Computed values

Formula, Case, Method, Remark, Result
gas-phase reaction [SiH2]2 → 2 SiH2, -, r2SCAN-D4//PBE0-D3(BJ), not checked against measurements, dissociation enthalpy at 298 K 295.8 kJ/mol
the gas-phase reaction Zr2Cl8 → 2 ZrCl4, -, CCSD(T)//PBE0-D3(BJ), not checked against measurements, dissociation enthalpy at 298 K 43.0 kJ/mol
gas-phase reaction Cu2(iPr-amd)2 → 2 Cu(iPr-amd), "iPr-amd: N,N'-diisopropylacetamidinate", rev-vdW-DF2//PBE0-D3(BJ), not checked against measurements, dissociation enthalpy at 298 K 412.2 kJ/mol
gas-phase reaction [V(OH)4]2 → 2 V(OH)4, -, r2SCAN-D4//PBE0-D3(BJ), not checked against measurements; a ground state's spin is unsure, dissociation enthalpy at 298 K 96.4 kJ/mol
the gas-phase reaction [Lu(NMe2)3]2 → 2 Lu(NMe2)3, -, ωB97M(2)//PBE0-D3(BJ), not checked against measurements, dissociation enthalpy at 298 K 283.4 kJ/mol
gas-phase reaction [InCl2(NEt2)]2 → 2 InCl2(NEt2), -, ωB97M(2)//PBE0-D3(BJ), not checked against measurements, dissociation enthalpy at 298 K 263.1 kJ/mol
gas-phase reaction [Zn(nPr)2]2 → 2 Zn(nPr)2, -, ωB97M-V//PBE0-D3(BJ), not checked against measurements; the dimer is a loose pair, dissociation enthalpy at 298 K 26.0 kJ/mol; Gibbs energy of reaction at 298 K and 1 bar -27 kJ/mol; Gibbs energy of reaction at 500 K and 1 bar -66 kJ/mol; Gibbs energy of reaction at 700 K and 1 bar -105 kJ/mol
the gas-phase reaction [CoBr2]2 → 2 CoBr2, -, ωB97M-V//PBE0-D3(BJ), not checked against measurements; spin-contaminated; a ground state's spin is unsure, dissociation enthalpy at 298 K 120.4 kJ/mol; Gibbs energy of reaction at 298 K and 1 bar 76 kJ/mol; Gibbs energy of reaction at 500 K and 1 bar 43 kJ/mol; Gibbs energy of reaction at 700 K and 1 bar 9 kJ/mol
gas-phase reaction Nb2Br10 → 2 NbBr5, -, optB88-vdW//PBE0-D3(BJ), not checked against measurements, dissociation enthalpy at 298 K 47.9 kJ/mol
gas-phase reaction [InCl3]2 → 2 InCl3, -, ωB97M-V//PBE0-D3(BJ), -, dissociation enthalpy at 298 K 124.3 kJ/mol; Gibbs energy of reaction at 298 K and 1 bar 74 kJ/mol; Gibbs energy of reaction at 500 K and 1 bar 38 kJ/mol; Gibbs energy of reaction at 700 K and 1 bar 1 kJ/mol
the gas-phase reaction [Al(NEtMe)3]2 → 2 Al(NEtMe)3, -, ωB97M(2)//PBE0-D3(BJ), not checked against measurements, dissociation enthalpy at 298 K 204.4 kJ/mol
gas-phase reaction [ZrBr4]2 → 2 ZrBr4, -, ωB97M-V//PBE0-D3(BJ), not checked against measurements, dissociation enthalpy at 298 K 34.3 kJ/mol; Gibbs energy of reaction at 298 K and 1 bar -11 kJ/mol; Gibbs energy of reaction at 500 K and 1 bar -44 kJ/mol; Gibbs energy of reaction at 700 K and 1 bar -76 kJ/mol
gas-phase reaction [PbF2]2 → 2 PbF2, -, CCSD(T)//PBE0-D3(BJ), not checked against measurements, dissociation enthalpy at 298 K 175.3 kJ/mol
gas-phase reaction [GaCl2(NEtMe)]2 → 2 GaCl2(NEtMe), -, ωB97M-V//PBE0-D3(BJ), not checked against measurements, dissociation enthalpy at 298 K 244.0 kJ/mol; Gibbs energy of reaction at 298 K and 1 bar 172 kJ/mol; Gibbs energy of reaction at 500 K and 1 bar 124 kJ/mol; Gibbs energy of reaction at 700 K and 1 bar 77 kJ/mol
gas-phase reaction [SrCl2]2 → 2 SrCl2, -, r2SCAN-D4//PBE0-D3(BJ), not checked against measurements, dissociation enthalpy at 298 K 233.7 kJ/mol
gas-phase reaction [ZrCl4]2 → 2 ZrCl4, -, r2SCAN-D4//PBE0-D3(BJ), not checked against measurements, dissociation enthalpy at 298 K 35.3 kJ/mol
gas-phase reaction [GaH2(OMe)]2 → 2 GaH2(OMe), -, ωB97M-V//PBE0-D3(BJ), not checked against measurements, dissociation enthalpy at 298 K 186.9 kJ/mol; Gibbs energy of reaction at 298 K and 1 bar 131 kJ/mol; Gibbs energy of reaction at 500 K and 1 bar 92 kJ/mol; Gibbs energy of reaction at 700 K and 1 bar 54 kJ/mol
gas-phase reaction [InCl2(NEtMe)]2 → 2 InCl2(NEtMe), -, r2SCAN-D4//PBE0-D3(BJ), not checked against measurements, dissociation enthalpy at 298 K 243.6 kJ/mol
gas-phase reaction [Al(OtBu)3]2 → 2 Al(OtBu)3, -, ωB97M(2)//PBE0-D3(BJ), not checked against measurements, dissociation enthalpy at 298 K 271.3 kJ/mol
gas-phase reaction [InMe2(SMe)]2 → 2 InMe2(SMe), -, PBE0-D3(BJ), not checked against measurements, dissociation enthalpy at 298 K 159.8 kJ/mol; reaction entropy at 298 K and 1 bar 214 J/(mol K)
gas-phase reaction [ZnCl2]2 → 2 ZnCl2, -, CCSD(T)//PBE0-D3(BJ), not checked against measurements, dissociation enthalpy at 298 K 89.3 kJ/mol
gas-phase reaction [BMe2(NEt2)]2 → 2 BMe2(NEt2), -, PBE0-D3(BJ), not checked against measurements, dissociation enthalpy at 298 K 14.8 kJ/mol; reaction entropy at 298 K and 1 bar 288 J/(mol K)
gas-phase reaction [AlH2Et]2 → 2 AlH2Et, -, r2SCAN-D4//PBE0-D3(BJ), not checked against measurements, dissociation enthalpy at 298 K 159.5 kJ/mol
gas-phase reaction [InH2F]2 → 2 InH2F, -, ωB97M(2)//PBE0-D3(BJ), not checked against measurements, dissociation enthalpy at 298 K 194.3 kJ/mol